Simulation summary

amorphous In-Ga-Zn-O (In:Ga:Zn = 4:2:3), O atom (bonded to 3 In and 1 Zn; 2.58 Å from the defect) at an O vacancy holding one H (charge -1; as H on metal; the missing O was bonded to 1 In, 1 Ga and 2 Zn; nearest metals Zn at 1.6 Å, Ga at 1.7 Å, Zn at 2.0 Å, In at 2.6 Å and Zn at 3.2 Å)
functional: HSE06 on r2SCAN geometries
remark: such values missed their lab check; a learned potential made the glass; it may ionize in a larger cell; metals trap two of the electrons, and in HSE06 such forms are almost never as stable as charge +1
nuclear quadrupole coupling constant C_Q of ¹⁷O: -2.75 MHz

Ge(110) surface with each topmost Ge atom bonded to one H atom, etch step (*Ge)(*GeH)2GeH + N2O(g) → (*GeH)2GeH-O-*Ge + N2(g) (N2O inserting O into the Ge-Ge back bond), supercell cross-section 1.36 nm²
functional: transition-state theory on HSE06-D3(BJ)//r2SCAN+rVV10 with a ωB97M-V cluster correction
remark: r2SCAN+rVV10 missed its lab check on barriers
decadic logarithm of the barrier-crossing frequency per vacant site in s⁻¹ from the gas at 1 Torr and 25 °C: -39.0
decadic logarithm of the barrier-crossing frequency per vacant site in s⁻¹ from the gas at 1 Torr and 250 °C: -20.7
decadic logarithm of the barrier-crossing frequency per vacant site in s⁻¹ from the gas at 1 Torr and 600 °C: -10.8
log10 of the rate constant in s⁻¹ for passage from the adsorbed state through the TS at 25 °C: -31.6

4H-silicon carbide, beryllium-for-silicon substitution next to a scandium-for-silicon substitution (Be(Si)–Sc(Si)), 4H polytype, charge 0, spin 1/2, on the quasi-cubic site of Si and the quasi-cubic site of Si, about C1 symmetry, nucleus: C with 4 Si at 1.87 to 1.89 Å, 3.62 Å from the atom with the most spin
functional: hybrid DFT (HSE06)
principal ¹³C hyperfine coupling constant of smallest magnitude: 7.02 MHz
intermediate-magnitude principal value of the ¹³C hyperfine tensor: 7.16 MHz
¹³C hyperfine tensor eigenvalue with the largest absolute value: 15.9 MHz
part of the ¹³C hyperfine constant a_iso due to core-electron spin polarization: -2.94 MHz

2H-aluminum nitride, iron-for-aluminum substitution (Fe(Al)), charge +1, spin 2, about C3v symmetry, nucleus: Al with 4 N at 1.88 to 1.94 Å, 3.06 Å from the atom with the most spin, mean of 3 alike
functional: hybrid DFT (HSE06)
remark: the isotropic part lacks core polarization
²⁷Al Fermi contact coupling A_iso: 2.72 MHz
²⁷Al dipolar hyperfine coupling b (A∥ = a_iso + 2b): 0.68 MHz

hydroxylated monoclinic ZrO2 (-111) facet with 4.5 μ-OH groups per nm², surface Zr atom (bonded to 6 O; 1.8 Å below the adsorbate-free surface's top heavy atom) beside intact adsorbed GaEt3, coverage = 0.75/nm2
functional: PBEsol ΔSCF on r2SCAN+rVV10 geometries
remark: its lab check passed, but had no case like this; a bond of the surface opens; less sure for a transition metal in a compound
EB(Zr 3d5/2) − EB(substrate Zr 3d5/2): 0.00 eV

amorphous HfO2 with 6.7 OH/nm², reaction O-H* + Ta(NtBu)(NEt2)3 → O-Ta(NtBu)(NEt2)2* + HNEt2 (first ligand exchange), periodic surface cell, 1.19 nm²
functional: ωB97M-V//r2SCAN+rVV10
remark: not checked against measurements; one patch of a glass that a learned potential made
binding energy before reaction (negative if bound): -1.79 eV
E(separated products, best site found) − E(separated reactants): -2.13 eV

clean Ta(110) single-crystal surface, ordered monolayer of the phosphonic acid C2H7O3P (R-PO(OH)2 → RPO3H* + ½ H2, R = ethyl), Γ = 5.21 molecules nm⁻², 2/cell
functional: rev-vdW-DF2
remark: not checked against measurements
reaction energy per molecule relative to the uncoated surface and gas-phase molecules (negative = favorable): -3.02 eV
ΔE_rxn per unit area (vs uncoated surface + gas, negative if exothermic): -15.7 eV/nm²
Φ_bare: 5.02 eV

V_Si near the interface of SiO2 on the 4H polytype of SiC, (11-20) face, 3-C, 1-O bonded site in 4H-SiC, 0.7 Å from interface 1
functional: DFT (r2SCAN)
remark: one site in one model; a metastable level in HSE06; the defect moves or rebonds away from this site; includes a wider rearrangement of the stack; the same calculation in HSE06 missed its lab check
thermodynamic transition level ε(+1/0) relative to the 4H-SiC valence band maximum: 2.35 eV

cubic (B1) AlN with 12.5% Mg on the cation sublattice and 4.17% compensating vacancies on the N sublattice, 0 GPa, Al42Mg6N46 quasirandom supercell, single configuration
functional: DFT (PBEsol)
remark: the same calculation in r2SCAN+rVV10 missed its lab check
energy relative to the wurtzite phase: 123.8 meV per formula unit

a single Ta adatom at an A step (with a square microfacet) of Cu(111)
functional: r2SCAN+rVV10
remark: the adatom is metastable, as it's lower once it enters or rearranges the surface; functionals disagree on its spin
adatom energy at the step bottom relative to the terrace: -1.203 eV

FE Hf0.5Zr0.5O2(111) (Pca2_1) between (111)-oriented rhodium plates with no voltage across them, 6 cation planes thick, ordered alloy, fcc Rh strained to fit the film, abrupt single-domain model, polarization counted from cubic fluorite, polarized from bottom to top, with one O vacancy just under cation plane 6 from the bottom (by its place in the cubic fluorite), on a site that is fourfold in the bulk, one per 45 Å², neutral cell, planes counted from the interface that the polarization points away from
functional: r2SCAN+rVV10
remark: not checked against measurements
plane-resolved DOS at E = EF in cation plane no. 1: 0.055 per eV per cation
plane-resolved DOS at E = EF in cation plane no. 2: 0.0032 per eV per cation
plane-resolved DOS at E = EF in cation plane no. 3: 0.00017 per eV per cation
plane-resolved DOS at E = EF in cation plane no. 4: 0.00032 per eV per cation
plane-resolved DOS at E = EF in cation plane no. 5: 0.0053 per eV per cation
plane-resolved DOS at E = EF in cation plane no. 6: 0.11 per eV per cation

La2Si2O7 in non-crystalline form, reaction Si-O + HCl → Si-Cl + H-O of one molecule with one Si-O bond, at a 1.69 Å scissile bond chosen as representative, where the attacked silicon has 4 O ligands and the leaving oxygen binds 2 Si and 1 La at 90° and 135° to the bond
functional: r2SCAN+rVV10
remark: this method missed its lab check on reaction energies; a learned potential made the glass; other bonds change too; the search is unsure in glasses with a metal; includes a lasting rearrangement of the glass
ΔrG at 25 °C and gas partial pressures of 1 bar each: 3.23 eV
ΔrG at 400 °C and gas partial pressures of 1 bar each: 3.82 eV
ΔrG at 900 °C and gas partial pressures of 1 bar each: 4.59 eV

clean Ag(111) single-crystal surface, ordered monolayer of the amine C12H27N (R-NH2 → RNH2*, R = dodecyl), Γ = 5.56 molecules nm⁻², 2/cell
functional: BEEF-vdW on rev-vdW-DF2 geometries
remark: not checked against measurements
Φ_bare: 4.65 eV

reaction Ru(Me-amd)2(CO)2* + O* → Ru(Me-amd)(CO)2* + CH3NC(CH3)(O)NCH3* on Ru(10-15) precovered with 5.9 O per nm², 1.69 nm² cell, Me-amd: N,N'-dimethylacetamidinate
functional: r2SCAN+rVV10//rev-vdW-DF2
remark: the same calculation in rev-vdW-DF2 missed its lab check on clean surfaces' barriers; the layer rearranges into a higher form than its reference, and a lower one may exist; the search may have missed a lower arrangement of the layer; the path's real top is probably higher; only an estimate, as no saddle converged
activation energy Ea (reference: reactants adsorbed separately): 1.31 eV

bare W(110), surface W atom (bonded to 10 W, and to Al of the adsorbate; level with the adsorbate-free surface's top heavy atom) beside intact adsorbed AlMe2Cl, coverage 0.88 per nm²
functional: RPBE ΔSCF on r2SCAN+rVV10 geometries
remark: its lab check passed, but had no case like this; at best metastable, as a reacted form is lower
BE(W 4f7/2) relative to the Fermi edge with single-line experimental calibration: 31.05 eV
EB(W 4f7/2) − EB(substrate W 4f7/2): -0.34 eV

vanadium trialuminide (VAl3) [I4/mmm, #139], D0₂₂, (010)[100] shear, other stress components relaxed
functional: DFT (PBEsol)
τ_true(γ = 21%): 22.8 GPa
τ_true(γ = 24.5%): 23.5 GPa
τ_true(γ = 28%): 23.0 GPa

GeO2 in non-crystalline form, reaction Ge-O + HCl → Ge-Cl + H-O of one molecule with one Ge-O bond, single site chosen for a low-energy product: bond length 1.74 Å, Ge under attack with 4 O neighbors, departing O with 2 Ge neighbors and a bond angle of 136°
functional: rev-vdW-DF2 on r2SCAN+rVV10 geometries
remark: barely checked against measurements; a learned potential made the glass; probably about 0.2 eV too low, to judge by coupled cluster on molecules; the attacked bond doesn't fully break
barrier height ΔE‡ relative to the infinitely separated molecule and glass: 0.24 eV
activation energy relative to the molecule's lowest-energy state next to the bond: 0.67 eV

H at an interstitial site in amorphous Sn-Zn oxide (Sn:Zn = 1:2 at. ratio), structure 6, 154 atoms per cell, EF = EC, μ = ½E(H2)
functional: HSE06 (relaxed in HSE06)
remark: a learned potential made the glass; not checked against measurements
minimum formation energy among the sites for charge +1: -0.93 eV
E_form at the most stable site (q = -1, hydride only for q = -1): 0.47 eV
ΔEf of OH adjacent to two trapped electrons at its lowest-energy site (q = -1): 0.01 eV

Al3Hf [I4/mmm, #139], carbon interstitial next to a hafnium vacancy (C(i)–V(Hf)), Al3Ti-type structure
functional: DFT (PBEsol)
remark: not checked against measurements; probably only metastable against splitting into two defects
defect formation energy relative to the lowest-energy C site at the Al-rich limit where a native defect becomes spontaneous: 0.84 eV
defect formation energy relative to the lowest-energy C site at the Hf-rich limit where a native defect becomes spontaneous: 3.06 eV
relative formation energy of C (most stable site = 0) at chemical potentials midway between the two limits: 1.95 eV

HCOOH(ad) → COOH(ad) + H(ad) on Cp/Mo(321) (Cp precoverage 2.4 × 10¹⁴ cm⁻²), cell cross-section 1.67 nm^2
functional: harmonic transition-state theory on optB88-vdW//rev-vdW-DF2
remark: the same calculation in rev-vdW-DF2 missed its lab check on clean surfaces' barriers; the layer has a lower arrangement that the search missed; the barrier may be far too high, as the path may not begin at the reactant's lowest pose; any barrier to entering the layer is left out
log10(sr) at 300 °C, with sr the reactive sticking coefficient without blocking by the layer: 0.0

amorphous indium zinc oxide with an atomic In:Zn ratio of 1:1, Zn atom (bonded to 4 O; 2.73 Å from the defect) at an O vacancy (charge +2; the missing O was bonded to 2 In and 2 Zn; nearest metals In at 2.1 Å, In at 2.2 Å, Zn at 2.4 Å, Zn at 2.7 Å and Zn at 3.3 Å)
functional: LAK on r2SCAN geometries
remark: such values missed their lab check; a learned potential made the glass
electric quadrupole interaction constant C_Q(⁶⁷Zn): -33.0 MHz

elementary step CH3F* + * → CH3* + F* on Pt(111)
functional: RPBE//rev-vdW-DF2
remark: the reactant is unbound in this method, so this means little
ETS − EIS, with the adsorbed reactant as initial state: 2.05 eV

niobium disilicide (NbSi2) [P6222, #180], freestanding 1.13 nm thick membrane with (10-11) surface orientation, made, 29 atomic layers, symmetric Si termination, as-cut d12 = 0.67 Å to the subsurface Si layer, T = 300 K, I ∥ [11-2-3]
functional: PBEsol on rescaled r2SCAN geometries
remark: not checked against measurements; partly reconstructed from the ideal cut
ballistic conductance per unit width for a Fermi level shift of -0.2 eV: 3.08 G₀/nm
ballistic conductance per unit width for a Fermi level shift of -0.1 eV: 3.21 G₀/nm
ballistic conductance per unit width for a Fermi level shift of +0.1 eV: 3.92 G₀/nm
ballistic conductance per unit width for a Fermi level shift of +0.2 eV: 3.35 G₀/nm

the reaction IrH(PF3)4* → Ir(PF3)4* + H* on Ir(111) precovered with 5.0 O per nm², 1.61 nm² cell
functional: harmonic transition-state theory on r2SCAN+rVV10//rev-vdW-DF2
remark: the same calculation in rev-vdW-DF2 missed its lab check on clean surfaces' barriers; the saddle is mainly another motion than the bond's breaking
log10 of the forward rate constant in s⁻¹ at 200 °C: 11.5
log10 of the forward rate constant in s⁻¹ at 300 °C: 11.5
log10 of the forward rate constant in s⁻¹ at 400 °C: 11.5